First-principles data

Crystal	Space group	System	Theory	Theoretical energy gap between occupied and unoccupied states [eV]
SnSiGe2	Pmc21	Pb substituting for Sn (site 1 of 2), 1 in 8	optB88-vdW	0.000
GST-124	R3m, rhombohedral	titanium at the antimony position (site 1 of 2), 1 in every 8 substituted	DFT (r2SCAN)	0.000
Ge$_4$Sb$_4$S$_5$Te$_5$	Cm, monoclinic	arsenic at the sulfur position (site 3 of 5), dopant: As, 20%	BEEF-vdW	0.000
Ta3Al2C	P4132	N substituting for C, 1 in 4	DFT (PBEsol)	0.000